When V10Si6B (space group P-31m) is calculated with DFT-r2SCAN, the V/N is 12.4 A^3/atom.

When GaCuPdLa (space group R3m) is calculated with DFT-r2SCAN, the unscreened free-electron (Drude) plasma energy is 4.89 eV, the minimum unscreened plasma energy over polarizations is 2.77 eV, the lowest-energy plasmon is 12.33 eV, the Q_LSP (−ε′/ε″) at 633 nm is 0.53, the absorptance averaged over the solar spectrum in the opaque limit is 38 % and the visible light transmittance of a 10 nm film is 41 %.